Computed values

crystal & symmetry & case & theory & result \\
\hline
TaGa2Al & - & (100)-oriented film, ~11 Å thick ({110} of the parent tetragonal lattice), outermost Al replaced by In & DFT (PBEsol) & mean nearest-neighbour distance 2.691 Å; vertical height h between the lowest and highest atoms 10.42 Å; nearest-neighbour distance from a substitution site to the rest of the slab 2.988 Å \\
In4AlPSb4 & Imm2 & (100) surface, 6.7 Å film & HSE06 hybrid DFT & mean nearest-neighbour distance 2.654 Å; slab thickness between the outermost nuclei 5.245 Å; shortest interatomic distance 2.376 Å \\
TiMn2Ga3 & - & (100)-oriented film, ~8 Å thick ({110} of the parent tetragonal lattice), outermost Ga replaced by Al & DFT (PBEsol) & mean nearest-neighbour distance 2.592 Å; vertical height h between the lowest and highest atoms 5.960 Å; nearest-neighbour distance from a substitution site to the rest of the slab 2.610 Å \\
(010)-oriented VHf2NbC4 surface & C2/m, #12 & slab thickness = 7.9 Å & DFT (PBEsol) & mean nearest-neighbour distance 2.087 Å; slab thickness between the outermost nuclei 6.273 Å; shortest interatomic distance 1.943 Å \\
(100)-oriented ScRhAu2 surface & I4/mmm, #139 & slab thickness = 7.8 Å & r2SCAN meta-GGA & mean nearest-neighbour distance 2.692 Å; slab thickness between the outermost nuclei 6.000 Å; shortest interatomic distance 2.556 Å \\
(100)-oriented BaNi3P2 surface & C2/m, #12 & slab thickness = 19.8 Å & r2SCAN meta-GGA & mean nearest-neighbour distance 2.361 Å; slab thickness between the outermost nuclei 18.06 Å; shortest interatomic distance 2.145 Å \\
(11-20)-oriented PdNi7 surface & R-3m, #166 & slab thickness = 6.3 Å & DFT (PBEsol) & mean nearest-neighbour distance 2.373 Å; slab thickness between the outermost nuclei 5.556 Å; shortest interatomic distance 2.327 Å \\
(11-20)-oriented Ti4CP2N surface & P-3m1, #164 & slab thickness = 7.8 Å & r2SCAN meta-GGA & mean nearest-neighbour distance 2.151 Å; slab thickness between the outermost nuclei 6.982 Å; shortest interatomic distance 2.021 Å \\